Calculated properties

perovskite SrTiO₃ with 1 Sr replaced by Ba and 1 Ti by Zr in a supercell of 8 formula units, one quasi-random cell, stress-free, space group R3, pseudocubic axes a ≤ b ≤ c; PBEsol on r²SCAN+rVV10 geometries (remark: not checked against measurements); average Born effective charge of Sr along the a axis: 2.56 e; mean Born effective charge Z*_bb of Sr: 2.56 e; mean Born effective charge Z*_cc of Sr: 2.56 e; average Born effective charge of Ba along the a axis: 2.72 e; mean Born effective charge Z*_bb of Ba: 2.72 e; mean Born effective charge Z*_cc of Ba: 2.72 e